Calculations on Be5Ge2N6 (P21212) with HSE yield a formation energy from the elements of -0.82 eV atom⁻¹.
Calculations on BeSeO4 (#82) (temperature: 300) with r2SCAN+rVV10 yield a lattice thermal conductivity along the c axis at 300 K (BTE, r2SCAN) of 17.58 W/(m·K).
With strained cells' stresses (r2SCAN), we obtain for IrThSb (#216) (temperature: 900, bands: hse06, carriers: holes, doping: 19) a longitudinal modulus used as AMSET input of 186 GPa.
Calculations on Mg3Tl2Te4 (#164) with r2SCAN+rVV10 yield a calculated electronic band gap of 1.31 eV.
Calculations on Mo8O15N (#1) with r²SCAN yield an intermediate principal plasma energy normalized to the largest of 0.87, an α_sol (flat surface) of 60 %, a light transmittance τ_v of a layer of thickness 200 nm under daylight illumination of 2 %, a Q_LSP (−ε′/ε″) at 555 nm of 0.00, a spectral reflectance at 555 nm of 18 % and an absolute reflectance anisotropy between polarizations at 555 nm of 10 points.
Calculations on Be4MgSe5 (#82) with DD-r2SCANH with spin-orbit coupling yield a calculated electronic band gap of 4.11 eV.
Calculations on TcW2Ti (#216) (spin-orbit: if heavy) with the Boltzmann equation for a metal (r2SCAN, scaled by Ziman's formula, with PBEsol's spin-orbit correction) yield a phonon-limited electrical resistivity at 77 K from the Ziman formula of 0.82 μΩ-cm.
Calculations on Mn2CoAl3 (P4/mmm) with r²SCAN yield a D_calc of 5.32 g/cm^3, a formation energy with respect to competing phases of 14 meV per atom, a cohesive energy of 4.04 eV atom⁻¹ and a D(E_F) of 0.36 per eV per atom.
Calculations on AlAu2Sr (#62) with r²SCAN yield a formation energy from the elements of -0.71 eV atom⁻¹.
Calculations on Pb2LiTeO6 (#148) with r²SCAN yield a net spin moment of 0.00 μB/atom.
With r²SCAN, we obtain for AlCr4B4 (#71) a cell volume per atom of 8.8 Å^3/atom.
Calculations on CdSbAs (#24) (temperature: 600, bands: hse06, carriers: electrons, doping: 19) with perturbation theory (r2SCAN) yield an electronic dielectric constant supplied to AMSET of 15.4.
With r²SCAN, we obtain for LaYB6H24 (#202) a cell volume per atom of 11.4 Å^3/atom.
Calculations on CrN2 (#187) with harmonic phonons in HSE06 (as a correction to r2SCAN's) yield a lowest ω_opt(Γ) from HSE06 (< 0 if imaginary) of 670 cm^-1, an ω_max(Γ) (HSE06, no LO-TO splitting) of 1229 cm^-1, a lowest HSE06 phonon frequency among modes that double the primitive cell (negative if imaginary) of 234 cm^-1, a largest imaginary phonon frequency (HSE06, given as negative, 0 if none) of 0 cm^-1, an upper limit of the phonon spectrum calculated with HSE06 of 1229 cm^-1 and a HSE06 mean phonon frequency ⟨ω⟩ of 638 cm^-1.
Calculations on CaTl2S2 (#166) (temperature: 900, bands: hse06, carriers: holes, doping: 19) with perturbation theory (r2SCAN) yield an electronic dielectric constant supplied to AMSET of 6.7.
Calculations on BaCr2Si2O7 (Pnma) with r2SCAN+U yield a modulus of elasticity in shear of 42 GPa and a Young modulus of 108 GPa.
Calculations on Be2Au (#227) (wavelength: 633, thickness: 10) with r2SCAN, from the optical spectrum yield a ħω_p (Drude) of 6.22 eV.
With PBEsol, with the gap widened to HSE06's, we obtain for ScTeBr (#59) (carriers: electrons) a high-frequency dielectric constant with the band gap corrected to the HSE06 value of 7.0 and a static dielectric constant with the band gap corrected to the HSE06 value of 17.6.
Calculations on SrB6O4N4 (#15) with HSE yield a formation energy from the elements of -2.01 eV atom⁻¹.
Calculations on the (0001) surface plane of Sn2Te3 (#166) with r2SCAN+rVV10 yield a surface formation energy of 0.18 J m⁻².
With r²SCAN, we obtain for the (0001) surface plane of Sc2BiCsO6 (#148) a VBM depth below vacuum of 4.52 eV.
With rev-vdW-DF2, we obtain for Ge3As2Te3 (R3m) a net spin moment of 0.00 μB/atom.
With r2SCAN+rVV10, we obtain for the (100) surface plane of TlF (#225) a VBM depth below vacuum of 5.90 eV.
Calculations on Al2GaSb3 (#119) with HSE yield a calculated smallest direct gap of 1.43 eV.
Calculations on GaFe2NiTe2 (#194) with r²SCAN yield a D_calc of 6.74 g/cm^3, a formation energy with respect to competing phases of 46 meV per atom, a cohesive energy of 3.75 eV atom⁻¹ and a D(E_F) of 0.43 per eV per atom.
Calculations on the (331) surface plane of ZnCu6Pd (#225) with r²SCAN yield a surface formation energy of 1.67 J m⁻².
Calculations on CuBe4O5 (P-4m2) with r2SCAN+U, with HSE06's ε∞ yield a maximum zone-center phonon frequency with LO-TO splitting of 1089 cm^-1 and a wavenumber span over which the real part of the dielectric function ε_1 is negative, within 770 to 1250 cm⁻¹ of 200 cm^-1.
With ensemble Monte Carlo (on r2SCAN's valleys corrected by HSE06), we obtain for GaCd2AsS2 (#36) (bands: hse06, direction: fastest, kelvin: 300, field: 100, length: 50) a maximum of the electron velocity–field curve of 2.05 10⁷ cm/s, a field required for 90% of maximum electron velocity of 20 kV/cm, a threshold field E_th for peak electron velocity of 26 kV/cm, a relative decrease in electron velocity between the peak-velocity field and twice that field of 34 %, an electron v_d (100 kV/cm) of 0.88 10⁷ cm/s and an average carrier energy for electrons under a 100 kV/cm applied field of 0.910 eV.
With vdW-DF3-opt2, we obtain for Nb4CN2S2 (#164) a net spin moment of 0.00 μB/atom.
Calculations on SbAsTe3 (#12) with r2SCAN+rVV10 yield a compression modulus of 25 GPa.
Calculations on CdNa2GeSe4 (#82) with r2SCAN+rVV10 yield a calculated electronic band gap of 2.01 eV.
Calculations on SbB3N3 (#147) with r2SCAN+rVV10 yield a compression modulus of 87 GPa.